Simulation summary

crystal & case & functional & remark & bulk energy of the parent phase with respect to monoclinic P21/c bulk [meV per cation] \\
\hline
freestanding HfO2 membrane with (101) faces and 8 cation layers, derived from the polar oIII polymorph (Pca2_1) & polar axis c, with 1 × (3 O replaced by 2 N) on each face per 36 Å² cell, faces named by its polarization as cut & one-shot HSE06 on r2SCAN+rVV10 orbitals and geometries & not checked against measurements & 71.9 \\